A substitutional C impurity at the O site (C_O) in ferroelectric orthorhombic hafnium oxide (oxygen site having 4 hafnium neighbours, mean distance 2.18 Å, excess of spin-up over spin-down worth 1 μB at charge +3 and 0 μB at charge +2) was studied in HSE06 + one-dimensional multiphonon theory (remark: it has rearranged away from the named sites; such values missed their lab check badly, and real capture can be far faster), where its direct multiphonon capture cross-section at 300 K (hole capture at charge +2) equals 1.6e-24 cm², its direct multiphonon capture cross-section at 450 K (hole capture at charge +2) equals 8.6e-23 cm² and its direct multiphonon capture coefficient at 300 K (hole capture at charge +2) equals 9.8e-18 cm³/s.

Within HISS + one-dimensional multiphonon theory with HSE06 coupling, a substitutional Cu impurity at the Si site (Cu_Si) in β-silicon carbide (total magnetic moment 2 μB for q = +1 and 3 μB for q = 0) (remark: the spin is unsure; such values missed their lab check badly, and real capture can be far faster) is found to have a direct multiphonon capture cross-section at 300 K (hole capture at charge 0) of 7.1e-15 cm².